crystal; space group; case; method; remark; result
monoclinic hafnium oxide; P2₁/c; rhodium-for-hafnium substitution, charge +2, spin 3/2, about C1 symmetry, nucleus: O with 3 Hf at 2.16 to 2.21 Å, 2.85 Å from the atom with the most spin; PBEsol on HSE06 geometries; a lower, rearranged state exists; "¹⁷O Fermi contact term -6.78 MHz; electron–nuclear dipolar coupling constant T for ¹⁷O (A∥ = A_iso + 2T) -24.1 MHz; ¹⁷O quadrupole coupling constant -6.18 MHz; Voronoi atomic spin population ρ 0.488 electrons"
α-cristobalite SiO2(101) with 4.9 single silanols per nm²; -; "reaction O-Mg(C5H5)* + N2H4 → O-Mg(NHNH2)* + CpH (co-reactant's ligand exchange; following O-H* + MgCp2 → O-Mg(C5H5)* + CpH; the grafted Mg is bonded to one O and one OH of the surface), 1.63 nm² cell"; HSE06-D3(BJ)//r2SCAN+rVV10; "not checked against measurements; other bonds change too"; "reaction energy with reactants and products at infinite separation 0.27 eV; reaction energy ΔEr before product desorption, referenced to the separated reactants -0.48 eV; gaseous product desorption energy 0.75 eV"